DFT results

vapor-phase ligand metathesis of InF3 with SiCl(CH3)3 giving InClF2 and SiF(CH3)3; PW6B95-D3(BJ)//ωB97X-D3(BJ) (remark: not checked against measurements); activation enthalpy at 298 K (from separated reactants, singlet path): -42.6 kJ/mol
abstraction reaction (EtCp)Ir(CO)2 + OH -> Ir(cyclo[C(CHCH3)CHCHCHCH])(CO)2 + H2O (gas phase); ωB97M-V//ωB97X-D3(BJ) (remark: this method missed its lab check on activation energies); activation enthalpy at 298 K (from separated reactants, doublet path): -15.1 kJ/mol